First-principles data

According to PBE, V2TaMoP4 (space group P-6m2) ((0001) in-plane biaxial strain of -1%) has an out-of-plane strain normal to (0001) of 0.751 %.